- orthorhombic Cu4Zn2AlGa3 (Pmm2): SevenNet-l3i5 (machine-learned potential) mixing energy relative to Cu2ZnAl2 and Cu2ZnGa2 in the Pmmn structure -1.474 meV per atom